Simulation summary

low-density amorphous InGaZnO₄ (5.53 g/cm³), O atom (neighbours Ga at 1.91 Å (which has 4 O), Zn at 1.91 Å (4 O), In at 2.05 Å (3 O); 2.42 Å from the defect) at an O vacancy holding one H (charge 0; as H on metal; the missing O was bonded to 3 In and 1 Ga; nearest metals Ga at 1.9 Å, In at 2.3 Å, In at 2.5 Å, In at 2.8 Å and In at 2.9 Å) | HSE06 on r2SCAN geometries (remark: a learned potential made the glass; this form is never the stable one in HSE06) | s-orbital spin population in the atom's PAW sphere 0.004 electrons | p component of the local spin magnetization in the PAW sphere 0.070 electrons
amorphous In-Ga-Zn-O (In:Ga:Zn = 1:2:1), Zn atom (neighbours O at 1.95, 1.95, 1.96 and 1.97 Å; H at 1.94 Å; nearest metal Ga at 3.07 Å; 1.94 Å from the defect) at interstitial H (charge 0; as H on metal; nearest metals Zn at 1.9 Å, Ga at 2.7 Å, Ga at 3.0 Å, Ga at 3.2 Å and Zn at 3.4 Å) | LAK on r2SCAN geometries (remark: a learned potential made the glass; the structure isn't a minimum in HSE06; this form is never the stable one in HSE06) | s-orbital spin population in the atom's PAW sphere -0.010 electrons | p component of the local spin magnetization in the PAW sphere -0.006 electrons | n_d↑ − n_d↓ in the atom's PAW sphere 0.047 electrons
amorphous Ga-Zn oxide (Ga:Zn = 2:1), O atom (neighbours Ga at 1.86 Å (which has 4 O), Ga at 1.88 Å (4 O), Ga at 2.01 Å (4 O); 2.49 Å from the defect) at an O vacancy (charge +1; the missing O was bonded to 3 Ga; nearest metals Ga at 1.8 Å, Ga at 1.9 Å, Ga at 2.7 Å, Ga at 3.4 Å and Zn at 3.4 Å) | HSE06 on r2SCAN geometries (remark: a learned potential made the glass; this form is never the stable one in HSE06) | s-orbital spin population in the atom's PAW sphere 0.007 electrons | p component of the local spin magnetization in the PAW sphere 0.030 electrons
amorphous In-Ga-Zn oxide (In:Ga:Zn = 1:3:6), Ga atom (neighbours O at 1.85, 1.88, 1.92 and 2.02 Å; H at 1.85 Å; nearest metal Zn at 2.86 Å; 1.85 Å from the defect) at an O vacancy holding one H (charge 0; as H on metal; the missing O was bonded to 1 In, 1 Ga and 2 Zn; nearest metals Zn at 1.7 Å, Zn at 1.9 Å, Ga at 2.2 Å, In at 2.3 Å and Zn at 2.8 Å) | r2SCAN meta-GGA (remark: a learned potential made the glass; it may ionize in a larger cell; this form is never the stable one in HSE06) | s-orbital spin population in the atom's PAW sphere 0.011 electrons | p component of the local spin magnetization in the PAW sphere 0.019 electrons | n_d↑ − n_d↓ in the atom's PAW sphere 0.005 electrons
amorphous In-Ga-Zn-O (In:Ga:Zn = 1:1:4), O atom (neighbours Ga at 1.90 Å (which has 3 O), In at 2.10 Å (4 O), In at 2.20 Å (6 O), Zn at 2.24 Å (4 O); 2.75 Å from the defect) at an O vacancy (charge +1; the missing O was bonded to 1 In, 1 Ga and 1 Zn; nearest metals Ga at 1.7 Å, In at 2.1 Å, Zn at 2.4 Å, In at 3.5 Å and In at 3.5 Å) | LAK on r2SCAN geometries (remark: a learned potential made the glass; it may ionize in a larger cell; this form is never the stable one in HSE06) | s-orbital spin population in the atom's PAW sphere 0.006 electrons | p component of the local spin magnetization in the PAW sphere 0.043 electrons
amorphous In-Ga-Zn-O (In:Ga:Zn = 3:1:2), O atom (neighbours Zn at 1.99 Å (which has 4 O), In at 2.10 Å (4 O), In at 2.13 Å (6 O), In at 2.54 Å (7 O); 3.53 Å from the defect) at an O vacancy (charge +1; the missing O was bonded to 3 In and 1 Ga; nearest metals In at 2.0 Å, In at 2.2 Å, In at 2.3 Å, Ga at 2.9 Å and Zn at 3.2 Å) | HSE06 on r2SCAN geometries (remark: a learned potential made the glass; this form is never the stable one in HSE06) | s-orbital spin population in the atom's PAW sphere 0.005 electrons | p component of the local spin magnetization in the PAW sphere 0.076 electrons
amorphous In-Ga-Zn-O (In:Ga:Zn = 2:1:2), In atom (neighbours O at 2.11, 2.19, 2.20, 2.20, 2.21 and 2.62 Å; nearest metal Zn at 3.09 Å; 4.89 Å from the defect) at an O vacancy (charge +1; the missing O was bonded to 2 In and 2 Zn; nearest metals In at 2.3 Å, In at 2.3 Å, Zn at 2.7 Å, Zn at 3.1 Å and In at 3.7 Å) | HSE06 on r2SCAN geometries (remark: a learned potential made the glass; it may ionize in a larger cell; this form is never the stable one in HSE06) | s-orbital spin population in the atom's PAW sphere 0.010 electrons | p component of the local spin magnetization in the PAW sphere 0.002 electrons | n_d↑ − n_d↓ in the atom's PAW sphere 0.000 electrons
amorphous In-Ga-O with In:Ga = 1:5, Ga atom (neighbours O at 1.88, 1.89, 1.94, 1.98 and 1.99 Å; nearest metal Ga at 2.80 Å; 2.9 Å from the defect) at interstitial H (charge 0; as H on metal; nearest metals Ga at 2.1 Å, Ga at 2.2 Å, Ga at 2.9 Å, Ga at 2.9 Å and In at 3.1 Å) | r2SCAN meta-GGA (remark: a learned potential made the glass; the structure isn't a minimum in HSE06; this form is never the stable one in HSE06) | s-orbital spin population in the atom's PAW sphere -0.002 electrons | p component of the local spin magnetization in the PAW sphere -0.002 electrons | n_d↑ − n_d↓ in the atom's PAW sphere 0.001 electrons